Computed values

| Compound | Case | Method | Remark | Result |
|---|---|---|---|---|
| clean β-Si₃N₄(0001) surface | surface N atom (bonded to H and 2 Si; 0.3 Å below the adsorbate-free surface's top heavy atom) beside reacted HfCp(NMe2)3 (split into C11H22HfN3 (on N and Si) and H (on N)), θ = 0.67 nm⁻² | HSE06 ΔSCF on r2SCAN+rVV10 geometries | its lab check passed, but had no case like this; the surface is metastable, as it has a lower form; other products may be lower | N 1s binding energy (referenced to the vacuum level of the adsorbate-free surface, calibrated to one measured line) 404.49 eV; XPS chemical shift of N 1s from the substrate component 1.83 eV |
| bare α-quartz SiO₂(0001), closed by siloxane bridges | N atom (in C3H8N; bonded to 2 C, and to 2 Si of the surface) of the adsorbed product of the step Hf(NEtMe)4 → Hf(NEtMe)3* + NEtMe*, θ = 0.70 nm⁻² | r2SCAN ΔSCF on r2SCAN+rVV10 geometries | its lab check passed, but had no case like this; the product may have lower forms | N 1s binding energy (referenced to the vacuum level of the adsorbate-free surface, calibrated to one measured line) 406.23 eV |